First-principles data

Compound	Space group	Case	Functional	Mean nearest-neighbour distance [Å]	⟨d_NN⟩ (Au site, 6-fold coordination) [Å]
rhombohedral Au₂Cl₃	R-3c	lattice fixed to that of Li₂Cl₃	LDA	2.370	2.471